Calculated properties

crystal; space group; method; remark; formation energy [eV per atom]
SnCu₂Au₂; I4mm, #107; r2SCAN-L; -; 0.05
MgRb₄P₂; R3̄m, #166; r2SCAN+SOC; -; -0.44
O1-nickel(IV) oxide; -; rVV10; doubtful: it relaxed to a cell whose proportions differ from the given one's by over 8%; -0.87
In2Al3AsBi4; R3m; HSE06; -; -0.07
PtV₂; Fmmm, #69; MS1; doubtful: it includes the strain energy of another functional's geometry; -0.46
In2Al2PAs3; R3m; r²SCAN; -; -0.49
InScAg₂S₄; I4̄, #82; r2SCAN+rVV10; -; -0.97
Sr4ZnCuO6; C2/m; r²SCAN; -; -2.38
In5SnBi2SbTe; P1; r²SCAN; -; -0.17
Hf3ScN; Cmcm; HSE06; -; -0.73
Au₄Rb₂K₄BrCl; I4̄m2, #119; PBEsol; -; -0.69
CrSc₂CuO₆; C2/m, #12; HSE06; -; -2.49
AuNi₃Ca₂; R3̄m, #166; HSE06; -; -0.22
Na2YCuI5Br; P1; PBEsol; -; -1.30
MgBa₂Se₃; Immm, #71; PET-MAD-S 1.6 (machine-learned potential); -; -1.98
W₃N; P6₃22, #182; RPA@r2SCAN; -; 0.00
LaScOTe2; P4/nmm; HSE06; -; -2.25
Hg₆Se₂Te₃S; C2, #5; rev-vdW-DF2; -; -0.11
Zr3S2Se2Te2; P3m1; r2SCAN+D3(BJ); -; -1.50
GaCu₂PSe₄; I4̄2m, #121; PET-OMat-S (machine-learned potential); -; -0.15
Zr2PdIn; P4/mmm; r²SCAN; -; -0.52
CuPdV₂S₄; P3̄m1, #164; r²SCAN; -; -0.83
AlSrCsI₆; P312, #149; LDA; doubtful: it includes the strain energy of another functional's geometry; -1.47
Al₂In₃AsSb₄; R3m, #160; SevenNet-l3i5 (machine-learned potential); -; -0.16